DFT results

We ran r2SCAN+D3(BJ) on C6H2Cl2N2O (P212121) (on the lattice of C6H2Br2N2O) and found that its computed minimum direct energy gap is 2.260 eV.
When AlGa₄Ir (I4/mcm) (-3.6% biaxial strain in the (001) plane, other dimensions held) is calculated with HSE, the electronic DOS in a window of about ±0.4 eV centered on the Fermi energy is 0.303 states/eV per atom, the energy relative to the unstrained structure is 34.00 meV per atom and the direction-averaged in-plane stress σip (positive for tension) is -9.769 GPa.
We ran PET-MAD-S 1.6 (machine-learned potential) on Al₂Ga₃P₄As (R3m) and found that its lowest ω_opt(Γ) (< 0 if imaginary) is 52.86 1/cm.
When RuSr₃S₆ (R3̄c) is calculated with AM05 (remark: doubtful: it includes the strain energy of another functional's geometry), the E_form is -1.21 eV/atom.
When Sn₄AuCo₂ (R3̄m) (at 2.5 GPa) is calculated with r²SCAN, the ΔV/V0 is -2.087 %.
When Ti₄HfS₁₀ (P3̄m1) (-1.5% biaxial strain in the (0001) plane) is calculated with HSE06+D3(BJ), the computed Eg is 0.65 eV.
When Mn₇Pd₃ (C2/m) is calculated with PBEsol+DMFT, the largest persistent d-electron local moment in the paramagnet is 3.391 μB and the largest instantaneous d-electron local moment is 3.584 μB.
We ran r²SCAN on C₂H₂N₄O₁₂ (P2₁/c) (-2.4% biaxial strain in the (010) plane) and found that its computed Eg is 4.47 eV.
We ran r2SCAN+rVV10 on AlTi₂Ru₆Nb₃ (Immm) and found that its average volume per atom is 14.8 Å^3/atom.
When BeCu2SnSe4 (Ama2) is calculated with mTASK, the electronic DOS in a window of about ±0.4 eV centered on the Fermi energy is 0.293 states/eV per atom.
We ran HSEsol on Co2LiSi (Fm-3m) and found that its computed Eg is 0.00 eV.
We ran r²SCAN on Cu₄RbFr₃ (Pmmm) (+0.5% biaxial strain in the (001) plane) and found that its lattice constant a is 4.332 Å, its b lattice parameter is 6.132 Å, its lattice parameter c is 12.14 Å, its density is 5.194 g/cm³, its mean distance to the closest neighbouring atom is 3.682 Å and its shortest Cu nearest-neighbour distance is 3.614 Å.
When Ni₇Fe (P6̄m2) is calculated with r²SCAN, the average volume per atom is 10.7 Å^3/atom.
We ran HSE on C4H24Cl2N8NiO8Se4 (P-1) (on the lattice of C4H24Cl2N8NiO8S4) and found that its average electron effective mass is 0.99 m₀.
We ran HSE on RhCs₃H₆ (Fm3̄m) and found that its computed minimum direct energy gap is 4.304 eV.
When RbKNaAs (P63mc) is calculated with r²SCAN, the E_form is -0.49 eV/atom.
When Al₃Rh₄Mg (I4/mmm) is calculated with GGA-PBEsol, the E_form is -0.98 eV/atom.
When Fe2Pd4SeS3 (Cm) is calculated with HSE (remark: doubtful: the run may have ended in a false, metastable or unconverged electronic or spin state), the electronic DOS in a window of about ±0.2 eV centered on the Fermi energy is 0.198 states/eV per atom.
We ran r²SCAN on SnCuSb₂ (I4̄2d) (at 3 GPa) and found that its ΔV/V0 is -4.839 %.
We ran r²SCAN on FeSb₂O₆ (P4₂/mnm) and found that its magnetic moment per atom is 0.46 μ_B/atom.
When YNa₂KCl₆ (R3) (+1.5% biaxial strain in the (0001) plane) is calculated with r²SCAN, the computed Eg is 5.94 eV.
When stannite ZnCu₂SiS₄ (I4̄2m) is calculated with GGA-PBEsol, the computed Eg is 1.21 eV. Experimentally, ZnCu2SiS4 (wurtz-stannite, Pmn21) has a band gap of 2.97 eV (300 K, indirect).
We ran r²SCAN on AlInPAs (Cm) and found that its lattice constant a is 17.86 Å, its b lattice parameter is 4.079 Å, its lattice parameter c is 8.191 Å, its density is 4.251 g/cm³, its mean distance to the closest neighbouring atom is 2.460 Å and its conventional unit-cell parameter β is 103.3 deg.
When CdI2-type HfS₂ is calculated with HSE06+BSE, the binding energy E_bind of the lowest momentum-direct exciton is 0.260 eV and the first bright exciton energy EX is 2.494 eV.
When ZrHf₃Se₃Te₅ (P3m1) is calculated with HSE06+D3(BJ), the electronic DOS in a window of about ±0.4 eV centered on the Fermi energy is 0.152 states/eV per atom.
When SnMg₂Rb₄Si (Amm2) is calculated with WC, the average volume per atom is 39.5 Å^3/atom.
When SnCdPb₃Te₅ (R3m) (+0.8% biaxial strain in the (0001) plane) is calculated with r²SCAN, the harmonic mean of the directional hole effective masses is 0.199 m₀, the energy relative to the unstrained structure is 0.823 meV per atom and the direction-averaged in-plane stress σip (positive for tension) is 0.522 GPa.
When Ti5W2 (I4/mmm) is calculated with PET-OMat-S (machine-learned potential), the average volume per atom is 16.9 Å^3/atom.
When Fe₁₃Ge₃ (Pm3̄m) (-0.75% uniaxial strain along [110]) is calculated with r²SCAN, the average volume per atom is 12.0 Å^3/atom.
We ran rVV10 on C₄H₁₂F₄O₂Se₂Sn₂ (P1̄) (-2.4% uniaxial strain along [100]) and found that its harmonic mean of the directional hole effective masses is 2.748 m₀, its energy relative to the unstrained structure is 0.261 meV per atom and its uniaxial stress σ (positive in tension) is -0.304 GPa.
When Nb₂Mg₂SrO₈ (R3m) is calculated with HSE, the computed minimum direct energy gap is 5.270 eV.
We ran GW (G₀W₀@PBE) on TlKCl₄ (I4₁/a) (+1.5% biaxial strain in the (100) plane) and found that its computed Eg is 4.94 eV.